At the DFT-r2SCAN level, K2ZnNiO4 (P2/c) shows a net magnetic moment of 0.00 μB per atom. At the r2SCAN+rVV10 level, the (110) surface of Mg2Hf3Se8 (P213) shows a surface energy of 0.59 J/m².